Calculated properties

Rh2Pt2La7KTe6 in P-3m1 | r²SCAN+rVV10 | ΔEf -1.50 eV/atom
Al3Cu2Pd in P-3m1 | r2SCAN | ΔEf -0.45 eV/atom
W8CuCa7O32 in P-4 | r²SCAN+U+rVV10 | ΔEf -2.65 eV/atom
BeHgS2 in I-42d | r²SCAN+rVV10 | ΔEf -0.70 eV/atom